KZnAs (P63/mmc) by GGA-PBEsol -> mass density 3.85 g/cm³
AcPdGe (P-6m2, no. 187) by r2SCAN meta-GGA -> mass density 9.01 g/cm³, cohesion energy 4.80 eV per atom, N(E<sub>F</sub>) 0.768 per eV per atom
AlPN2 (Pmn21) by r2SCAN meta-GGA -> mass density 2.77 g/cm³, energy above the convex hull of competing phases 197 meV atom⁻¹, cohesion energy 4.93 eV per atom
CsAgZrSe<sub>3</sub> (Cmcm, no. 63) by r2SCAN+rVV10 -> mass density 5.69 g/cm³, energy above the convex hull of competing phases 35 meV atom⁻¹, cohesion energy 4.26 eV per atom